{"compound": "a-SiO2 (4.1 OH/nm²)", "system": "(benzene)(1,3-cyclohexadiene)ruthenium adsorbed on a full inhibitor layer of (dimethylamino)trimethylsilane (bound by SiMe3(NMe2) + H* → SiC3H9* + C2H7N; 2.8 per nm²), 1.45 nm² of surface per supercell", "method": "r²SCAN+rVV10", "remark": "one patch of a glass that a learned potential made; the slab has a lower form", "shortest hydrogen–oxygen distance, from the molecule to the surface [Å]": 2.42, "z(Ru, precursor) − z(top heavy atom, undisturbed layer) [Å]": 1.6, "net Bader charge of the adsorbed molecule [e]": 0.01}